According to PBE0-D3(BJ)//ωB97X-D3(BJ), gaseous nPrOH (name: 1-propanol) has a vertical ionization energy of 10.31 eV and an adiabatic ionization energy of 9.61 eV.
According to dielectric-dependent r2SCAN hybrid on r2SCAN geometries, the a+c mixed-character threading dislocation in OZn in P6₃mc, #186 (Burgers vector 1/3⟨11-23⟩, line along [0001], glide plane (1-100), lowest core structure found, dipole array with cores 17 Å apart) (remark: not checked against measurements; the lowest core is split in two, so its energy depends on the cell) has a line energy (core and elastic parts, mean of two unlike cores) of 1.777 eV/Å.